1. orthorhombic YHf₂P₃ in Immm: r2SCAN mean Y Bader volume 14.0 Å^3, mean Hf Bader volume 13.7 Å^3, mean P Bader volume 24.7 Å^3
2. Sr6Si2NF in Fm-3m: r²SCAN+rVV10 mean Sr Bader volume 20.6 Å^3, mean Si Bader volume 53.2 Å^3, mean N Bader volume 17.8 Å^3, mean F Bader volume 14.0 Å^3
3. CePu2H8 in Immm: r2SCAN mean Ce Bader volume 19.3 Å^3, mean Pu Bader volume 19.7 Å^3, mean H Bader volume 7.3 Å^3
4. tetragonal LaSc₃Ag₄ in P4/mmm: r2SCAN mean La Bader volume 22.9 Å^3, mean Sc Bader volume 13.0 Å^3, mean Ag Bader volume 28.3 Å^3
5. Cs2SrHg2I6 in C2/m: r²SCAN+rVV10 mean Cs Bader volume 41.8 Å^3, mean Sr Bader volume 21.3 Å^3, mean Hg Bader volume 29.6 Å^3, mean I Bader volume 55.3 Å^3
6. trigonal Sr₃Fe₃SbSi₂O₁₄ in P321: r²SCAN+U mean Sr Bader volume 17.4 Å^3, mean Fe Bader volume 8.8 Å^3, mean Sb Bader volume 8.8 Å^3, mean Si Bader volume 2.9 Å^3, mean O Bader volume 15.5 Å^3
7. Ga2SiSe in I-42d: r2SCAN mean Ga Bader volume 18.8 Å^3, mean Si Bader volume 24.1 Å^3, mean Se Bader volume 30.9 Å^3
8. tetragonal PrFe₂Ge₂ in I4/mmm: r2SCAN mean Pr Bader volume 19.9 Å^3, mean Fe Bader volume 14.1 Å^3, mean Ge Bader volume 20.5 Å^3
9. tetragonal Mg₃Pd₄Zn₄ in I4/mmm: r2SCAN mean Mg Bader volume 5.7 Å^3, mean Pd Bader volume 22.4 Å^3, mean Zn Bader volume 15.0 Å^3
10. orthorhombic MgCu₂Au in Pmmn: r2SCAN mean Mg Bader volume 5.3 Å^3, mean Cu Bader volume 14.5 Å^3, mean Au Bader volume 23.2 Å^3
11. tetragonal BaLaCuCoO₅ in P4mm: r²SCAN+U mean Ba Bader volume 22.0 Å^3, mean La Bader volume 17.1 Å^3, mean Cu Bader volume 10.2 Å^3, mean Co Bader volume 9.0 Å^3, mean O Bader volume 12.6 Å^3
12. EuCuGa3 in I4mm: r2SCAN mean Eu Bader volume 19.7 Å^3, mean Cu Bader volume 16.9 Å^3, mean Ga Bader volume 19.0 Å^3